First-principles data

SrS (100) on Si (110), coincidence cell 2 | r2SCAN+rVV10 with HSE06 band edges | valence offset (film less substrate) -1.80 eV | conduction offset (film less substrate) 0.501 eV